With DFT-PBEsol, we obtain for WTaSi4 (space group Cmmm) a D(E) averaged from about 0.2 eV below to about 0.2 eV above E<sub>F</sub> of 0.240 states/eV per atom. Calculations on the (11-20) face of AlB2-type VB<sub>2</sub> (space group P6/mmm, no. 191) (4.5 Å thick layer) with DFT-PBE yield a D(E) averaged from about 0.2 eV below to about 0.2 eV above E<sub>F</sub> of 0.514 states/eV per atom. Calculations on Si incorporated on the Sb sublattice (site 2 of 2) in monoclinic In<sub>4</sub>PAsSb<sub>2</sub> (space group Cm, no. 8) (25% Si-doped, at a (001) biaxial strain of +3% (ordered structure's axes)) with DFT-r2SCAN yield a D(E) averaged from about 0.4 eV below to about 0.4 eV above E<sub>F</sub> of 0.170 states/eV per atom. Calculations on a neutral N interstitial in fcc Ir (space group Fm-3m) (27-atom cell) with DFT-PBEsol yield a maximum host-atom displacement of 0.210 angstrom. Calculations on SnPBr (space group Cm) with GLLB-SC (remark: doubtful) yield a harmonic average of the effective mass of holes over crystal directions of 0.378 m₀. With DFT-PBE, we obtain for the (11-20) surface of AlCu (space group R-3m) (9.6 Å film) (remark: doubtful: it includes the strain energy of another functional's geometry) a surface energy σ of 1.1 J/m2. Calculations on orthorhombic Nb<sub>3</sub>CN<sub>2</sub> (space group Amm2, no. 38) with DFT-r2SCAN yield a cell volume per atom of 12 A^3/atom. With DFT-PBEsol, we obtain for rhombohedral AgAu (space group R-3m, no. 166) a D(E) averaged from about 0.2 eV below to about 0.2 eV above E<sub>F</sub> of 0.293 states/eV per atom and a Fermi velocity averaged over the Fermi surface of 13.06 10⁵ m/s.